First-principles data

An O atom (bonded to 3 Ga; 3.35 Å from the defect) at an O vacancy holding one H (charge -1; as H on metal; the missing O was bonded to 1 In and 2 Zn; nearest metals Zn at 1.6 Å, Zn at 1.9 Å, In at 2.0 Å, Zn at 3.0 Å and Zn at 3.1 Å) in amorphous In-Ga-Zn-O (In:Ga:Zn = 1:1:2) was studied in HSE06 on r²SCAN geometries (remark: such values missed their lab check; a learned potential made the glass; it may ionize in a larger cell; metals trap two of the electrons, and in HSE06 such forms are almost never as stable as charge +1), where its quadrupole coupling C_Q of ¹⁷O equals 5.56 MHz. An O atom (bonded to 2 Ga and 1 Zn at 1.85 to 2.02 Å) in Ga-Zn-O in the amorphous phase (Ga:Zn at. ratio 5:1) (quenched structure 1, no defects) was studied in r²SCAN (remark: such values missed their lab check; a learned potential made the glass), where its quadrupole coupling C_Q of ¹⁷O equals 5.97 MHz and its field-gradient asymmetry η equals 0.61. An O atom (bonded to 1 Ga and 3 Zn; 3.46 Å from the defect) at an O vacancy (charge 0; the missing O was bonded to 1 In, 2 Ga and 1 Zn; nearest metals In at 1.4 Å, Ga at 1.8 Å, Zn at 2.5 Å, Ga at 2.5 Å and Ga at 3.5 Å) in amorphous In-Ga-Zn-O (In:Ga:Zn = 1:2:1) was studied in HSE06 on r²SCAN geometries (remark: such values missed their lab check; a learned potential made the glass), where its quadrupole coupling C_Q of ¹⁷O equals -2.19 MHz. An O atom (bonded to 3 Ga; 3.57 Å from the defect) at interstitial H (charge +1; as a hydroxyl; nearest metals Ga at 2.3 Å, Zn at 2.3 Å, Ga at 2.4 Å, Ga at 2.6 Å and Zn at 2.8 Å) in Ga-Zn-O in the amorphous phase (Ga:Zn at. ratio 1:1) was studied in r²SCAN (remark: such values missed their lab check; a learned potential made the glass), where its quadrupole coupling C_Q of ¹⁷O equals 6.03 MHz and its field-gradient asymmetry η equals 0.39. An O atom (bonded to 1 Ga and 2 Zn at 1.83 to 1.93 Å) in Ga-Zn-O in the amorphous phase (Ga:Zn at. ratio 1:2) (quenched structure 1, no defects) was studied in HSE06 on r²SCAN geometries (remark: such values missed their lab check; a learned potential made the glass), where its quadrupole coupling C_Q of ¹⁷O equals 4.94 MHz. An O atom (bonded to 1 In and 2 Ga at 1.86 to 2.20 Å) in amorphous InGaZnO4 cooled from the melt at 3 K/ps (quenched structure 7, no defects) was studied in r²SCAN (remark: such values missed their lab check; a learned potential made the glass), where its quadrupole coupling C_Q of ¹⁷O equals 5.74 MHz and its field-gradient asymmetry η equals 0.48. Within LAK on r²SCAN geometries, an O atom (bonded to 3 In; 3.93 Å from the defect) at interstitial H (charge +1; as a hydroxyl; nearest metals In at 2.3 Å, In at 2.6 Å, Zn at 2.6 Å, In at 2.6 Å and In at 2.8 Å) in amorphous In-Ga-Zn-O (In:Ga:Zn = 4:1:1) (remark: such values missed their lab check; a learned potential made the glass) is found to have a quadrupole coupling C_Q of ¹⁷O of 5.26 MHz. Within r²SCAN, an O atom (bonded to 4 In; 3.09 Å from the defect) at an O vacancy (charge 0; the missing O was bonded to 3 In and 1 Zn; nearest metals In at 1.8 Å, Zn at 2.4 Å, In at 2.6 Å, In at 2.7 Å and In at 3.0 Å) in In-Zn-O in the amorphous phase (In:Zn at. ratio 5:1) (remark: such values missed their lab check; a learned potential made the glass; it may ionize in a larger cell) is found to have a quadrupole coupling C_Q of ¹⁷O of 2.53 MHz and a field-gradient asymmetry η of 0.44. An O atom (bonded to 3 In and 1 Zn; 3.95 Å from the defect) at interstitial H (charge -1; as H on metal; nearest metals Zn at 1.7 Å, Zn at 1.7 Å, In at 2.5 Å, Ga at 3.0 Å and Zn at 3.2 Å) in amorphous In-Ga-Zn-O (In:Ga:Zn = 2:1:1) was studied in HSE06 on r²SCAN geometries (remark: such values missed their lab check; a learned potential made the glass; usually not the lowest form at this charge), where its quadrupole coupling C_Q of ¹⁷O equals -1.71 MHz. Within r²SCAN with semicore states, an O atom (bonded to 1 In and 3 Zn at 1.92 to 2.05 Å) in amorphous In-Ga-Zn-O (In:Ga:Zn = 2:1:2) (quenched structure 1, no defects) (remark: such values missed their lab check; a learned potential made the glass) is found to have a quadrupole coupling C_Q of ¹⁷O of 1.56 MHz. An O atom (bonded to 3 In and 1 Zn at 2.10 to 2.21 Å) in amorphous In-Ga-Zn-O (In:Ga:Zn = 3:1:2) (quenched structure 6, no defects) was studied in HSE06 on r²SCAN geometries (remark: such values missed their lab check; a learned potential made the glass), where its quadrupole coupling C_Q of ¹⁷O equals -2.30 MHz. An O atom (bonded to 3 Zn; to 4 Zn without the defect; 1.90 Å from the defect) at interstitial H (charge +1; as a hydroxyl; nearest metals Zn at 2.4 Å, Zn at 2.5 Å, Zn at 2.6 Å, Zn at 2.8 Å and Zn at 2.9 Å) in amorphous In-Ga-Zn oxide (In:Ga:Zn = 1:3:6) was studied in HSE06 on r²SCAN geometries (remark: such values missed their lab check; a learned potential made the glass; includes a lasting rearrangement of the glass), where its quadrupole coupling C_Q of ¹⁷O equals 3.03 MHz. An O atom (bonded to 1 In, 1 Ga and 2 Zn; 2.98 Å from the defect) at interstitial H (charge -1; as H on metal; nearest metals Zn at 1.7 Å, In at 2.0 Å, In at 2.6 Å, Zn at 3.0 Å and Ga at 3.1 Å) in amorphous In-Ga-Zn-O (In:Ga:Zn = 5:1:6) was studied in HSE06 on r²SCAN geometries (remark: such values missed their lab check; a learned potential made the glass; usually not the lowest form at this charge), where its quadrupole coupling C_Q of ¹⁷O equals 3.89 MHz. An O atom (bonded to 3 Ga; 3.22 Å from the defect) at an O vacancy (charge 0; the missing O was bonded to 2 In and 1 Ga; nearest metals In at 1.8 Å, In at 2.3 Å, Ga at 3.0 Å, Ga at 3.1 Å and Ga at 3.3 Å) in amorphous In-Ga oxide (In:Ga = 1:1) was studied in LAK on r²SCAN geometries (remark: such values missed their lab check; a learned potential made the glass), where its quadrupole coupling C_Q of ¹⁷O equals 6.03 MHz. An O atom (bonded to 3 In and 1 Ga; 3.59 Å from the defect) at interstitial H (charge -1; as a hydroxyl; nearest metals Ga at 2.4 Å, Zn at 2.6 Å, In at 2.7 Å, Ga at 2.8 Å and In at 2.9 Å) in amorphous In-Ga-Zn oxide (In:Ga:Zn = 3:2:1) was studied in HSE06 on r²SCAN geometries (remark: such values missed their lab check; a learned potential made the glass; it may ionize in a larger cell; metals trap two of the electrons, and in HSE06 such forms are almost never as stable as charge +1), where its quadrupole coupling C_Q of ¹⁷O equals -2.37 MHz. Within LAK on r²SCAN geometries, an O atom (bonded to 3 In and 1 Ga; 3.00 Å from the defect) at interstitial H (charge +1; as a hydroxyl; nearest metals In at 2.5 Å, In at 2.7 Å, In at 2.7 Å, In at 2.7 Å and Zn at 2.7 Å) in amorphous In-Ga-Zn-O (In:Ga:Zn = 2:2:1) (remark: such values missed their lab check; a learned potential made the glass; includes a lasting rearrangement of the glass) is found to have a quadrupole coupling C_Q of ¹⁷O of -0.57 MHz.